Crystal & Symmetry & Method & Result & observed \\
\hline
FeCoGa & P-3m1 & r²SCAN & local magnetic moment on Co 1.42 Bohr magnetons; local magnetic moment on Ga -0.07 Bohr magnetons & - \\
Ti$_{3}$MnNi$_{2}$Ga$_{3}$ & P-62m & r²SCAN & local magnetic moment on Ti 0.12 Bohr magnetons; local magnetic moment on Mn -0.22 Bohr magnetons; local magnetic moment on Ni 0.16 Bohr magnetons & - \\
Y$_{2}$Al & P6$_{3}$/mmc & r²SCAN & local magnetic moment on Al -0.04 Bohr magnetons & - \\
FeCoPt & P63/mmc & r²SCAN & local magnetic moment on Fe 3.10 Bohr magnetons; local magnetic moment on Co 1.93 Bohr magnetons; local magnetic moment on Pt 0.38 Bohr magnetons & - \\
LaAl$_{2}$AmO$_{6}$ & Imm2 & r²SCAN & local magnetic moment on Am 5.53 Bohr magnetons & - \\
Cs$_{2}$MgU$_{2}$S$_{6}$ & C2/m & r2SCAN+rVV10 & local magnetic moment on U 1.92 Bohr magnetons & - \\
Sr$_{2}$HgNpS$_{5}$ & Cmc2$_{1}$ & r2SCAN+rVV10 & local magnetic moment on Np 2.92 Bohr magnetons & - \\
Hf$_{4}$VIr$_{3}$ & I4/mmm & r²SCAN & local magnetic moment on Hf -0.06 Bohr magnetons; local magnetic moment on V 1.25 Bohr magnetons & - \\
RaYb$_{2}$F$_{8}$ & C2/m & r²SCAN & local magnetic moment on Yb 0.97 Bohr magnetons & - \\
UPt$_{3}$ & P6$_{3}$/mmc & r²SCAN & local magnetic moment on U 1.74 Bohr magnetons & ordered moment = 0.02 μB (for U, neutron diffraction) \\
Ca$_{4}$RhO$_{6}$ & R-3c & r²SCAN & local magnetic moment on Rh 0.51 Bohr magnetons & - \\
Ca$_{5}$PuS$_{6}$ & C2/m & r²SCAN & local magnetic moment on Pu 5.11 Bohr magnetons & - \\
K$_{3}$HgF$_{6}$ & P2$_{1}$/c & r²SCAN & local magnetic moment on Hg 0.34 Bohr magnetons & - \\
Ti$_{8}$MnCu$_{3}$ & P4/mmm & r²SCAN & local magnetic moment on Mn 3.50 Bohr magnetons & - \\
TiV$_{5}$Mo$_{4}$ & P4/mmm & r²SCAN & local magnetic moment on Ti 0.15 Bohr magnetons & - \\
Hf3Co2Ni & Cmmm & r²SCAN & local magnetic moment on Ni 0.35 Bohr magnetons & - \\
TiFe2Zn & P4/mmm & r²SCAN & local magnetic moment on Ti -1.01 Bohr magnetons; local magnetic moment on Fe 2.23 Bohr magnetons; local magnetic moment on Zn -0.09 Bohr magnetons & - \\
Cs$_{5}$RuO$_{4}$F$_{2}$ & Amm2 & r2SCAN+rVV10 & local magnetic moment on Ru 0.44 Bohr magnetons & - \\
Sc2AgSn & Fm-3m & r²SCAN & local magnetic moment on Sc 0.37 Bohr magnetons; local magnetic moment on Ag 0.04 Bohr magnetons; local magnetic moment on Sn -0.06 Bohr magnetons & - \\
CsYCoBr$_{6}$ & C2 & r2SCAN+U+rVV10 & local magnetic moment on Co 2.68 Bohr magnetons & - \\
Ti2CoB2 & P4/mbm & r²SCAN & local magnetic moment on Co 1.30 Bohr magnetons & - \\
Rb3LiU2Te6 & C2/m & r2SCAN+rVV10 & local magnetic moment on U 2.23 Bohr magnetons & - \\
K$_{2}$CdPuS$_{4}$ & P2/m & r2SCAN+rVV10 & local magnetic moment on Pu 4.05 Bohr magnetons & - \\
KEuS$_{2}$ & R-3m & r2SCAN+rVV10 & local magnetic moment on Eu 6.31 Bohr magnetons; local magnetic moment on S -0.18 Bohr magnetons & - \\